Simulation summary

[GGA-PBE] YGaAl₂O₆ [#155], R3-ordered, unlike-pair fraction 75% (remark: doubtful): hole eff. mass (directional harmonic avg.) = 2.563 m₀
[LDA] alpha-gallium(III) oxide, (0001) biaxial strain, ε∥ = +3%, ε⊥ = 0: hole eff. mass (directional harmonic avg.) = 1.503 m₀
[GGA-PBEsol] Si₂Bi₃PO₁₄ [#1] (remark: doubtful): hole eff. mass (directional harmonic avg.) = 3.256 m₀
[GGA-PBEsol] defect chalcopyrite ZnGa2S4 [I-4], +0.5% uniaxial strain along [100]: hole eff. mass (directional harmonic avg.) = 0.437 m₀, E_strained − E_unstrained = 0.053 meV per atom, σ (uniaxial, tension positive) = 0.246 GPa
[GGA-PBEsol] tetragonal rutile stannic oxide, uniaxial strain ε = -3% along [001] (remark: doubtful): hole eff. mass (directional harmonic avg.) = 1.337 m₀
[r²SCAN] NiBi₂SnO₆ [#146] (remark: doubtful): hole eff. mass (directional harmonic avg.) = 4.000 m₀
[GGA-PBEsol] Pb₂ZrSnO₆ [#160]: hole eff. mass (directional harmonic avg.) = 0.873 m₀
[GGA-PBEsol] Pb₂SnTiO₆ [#123]: hole eff. mass (directional harmonic avg.) = 0.493 m₀, polycrystalline shear modulus in the Voigt-Reuss-Hill approximation = 90.21 GPa, Hill Young's modulus EH = 231.1 GPa, elastic constant C11 = 299.7 GPa, elastic constant C12 = 120.2 GPa
[GGA-PBE] LaLuTa2O8 [C2]: hole eff. mass (directional harmonic avg.) = 2.071 m₀
[GFN1-xTB (tight binding)] ordered WS₁.₂₅Se₀.₇₅ [#6], (001) plane strained biaxially by +3% (remark: doubtful: it relaxed to a cell whose proportions differ from the given one's by over 8%): hole eff. mass (directional harmonic avg.) = 0.599 m₀, E_strained − E_unstrained = 20.90 meV per atom, ⟨σ∥⟩ (tension positive) = 6.014 GPa
[GGA-PBE] TaSbO₅ [#38] (remark: doubtful): hole eff. mass (directional harmonic avg.) = 2.839 m₀
[LAK] Pb₆SeTe₅ [#164], uniaxial strain ε = +2% along [112̄0]: hole eff. mass (directional harmonic avg.) = 0.136 m₀
[mBJ] ferroelectric orthorhombic zirconium dioxide, (100) plane strained biaxially by -1%: hole eff. mass (directional harmonic avg.) = 2.181 m₀
[GGA-PBEsol] PbAl₂S₄ [#66], (001) plane strained biaxially by +2%: hole eff. mass (directional harmonic avg.) = 0.817 m₀, E_strained − E_unstrained = 5.007 meV per atom, ⟨σ∥⟩ (tension positive) = 1.812 GPa
[GFN1-xTB (tight binding)] rocksalt silver(I) bromide [#225], (111) plane strained biaxially by +0.5% (remark: doubtful): hole eff. mass (directional harmonic avg.) = 0.699 m₀; vs measured: unstrained AgBr (Fm-3m): hole mass 1.71 m_e (single crystal, polaron mass; one of two values from band anisotropy, cyclotron resonance)
[r²SCAN] AuAsO₂ [#166]: hole eff. mass (directional harmonic avg.) = 1.368 m₀
[r²SCAN] ordered PbHf₀.₅Ti₀.₅O₃ [#107]: hole eff. mass (directional harmonic avg.) = 0.541 m₀
[r2SCAN+D3(BJ)] ordered Cd₀.₇₅Mg₀.₂₅S₀.₅Se₀.₅ [#35]: hole eff. mass (directional harmonic avg.) = 0.427 m₀
[LDA] La₂Ag₂Ge₃O₁₀ [#139] (remark: doubtful): hole eff. mass (directional harmonic avg.) = 1.616 m₀
[PBE+D3(BJ)] In2NBr [R3m] (remark: doubtful): hole eff. mass (directional harmonic avg.) = 1.155 m₀
[r²SCAN] hafnium germanate [#115] (remark: doubtful): hole eff. mass (directional harmonic avg.) = 1.582 m₀
[r²SCAN] TaPV₂O₁₀ [#6]: hole eff. mass (directional harmonic avg.) = 4.484 m₀
[SCAN] t-hafnia (remark: doubtful): hole eff. mass (directional harmonic avg.) = 1.248 m₀
[GGA-PBE] CdZnAl4O8 [F-43m] (remark: doubtful): hole eff. mass (directional harmonic avg.) = 0.887 m₀
[GGA-PBEsol] BaPbHf₂O₆ [#6]: hole eff. mass (directional harmonic avg.) = 0.674 m₀
[rev-vdW-DF2] GeHf2N4 [R3m]: hole eff. mass (directional harmonic avg.) = 0.870 m₀
[PW91] ordered Ba₀.₅Ca₀.₅TiO₃ [#123], uniaxial strain ε = -1% along [001] (remark: doubtful): hole eff. mass (directional harmonic avg.) = 1.158 m₀
[GGA-PBEsol] 4H-silicon carbide [#186], (112̄0) plane strained biaxially by -1%: hole eff. mass (directional harmonic avg.) = 0.639 m₀, E_strained − E_unstrained = 3.632 meV per atom, ⟨σ∥⟩ (tension positive) = -5.614 GPa; vs measured: unstrained SiC (4H, P63mc): hole mass 1 m_e (300 K)
[r2SCAN+D4] MgZn4O5 [C2/m], -1% biaxial strain in the (001) plane (remark: doubtful): hole eff. mass (directional harmonic avg.) = 0.882 m₀
[GFN1-xTB (tight binding)] rutile titania, (001) plane strained biaxially by -3%: hole eff. mass (directional harmonic avg.) = 0.788 m₀, E_strained − E_unstrained = 14.15 meV per atom, ⟨σ∥⟩ (tension positive) = -8.691 GPa; vs measured: unstrained TiO2 (anatase, I41/amd): hole mass 0.8 m_e (298 K)
[GGA-PBE] hafnium disulphide, two-dimensional (2D) nanosheet, in-plane strain: +1.5%, biaxial: hole eff. mass (directional harmonic avg.) = 0.265 m₀, E_strained − E_unstrained = 4.756 meV per atom, mean normal membrane stress (tension positive) = 1.349 N/m
[GGA-PBEsol] ordered Ba₀.₅Sr₀.₅ZrO₃ [#38], uniaxial strain ε = +0.5% along [001] (remark: doubtful): hole eff. mass (directional harmonic avg.) = 1.330 m₀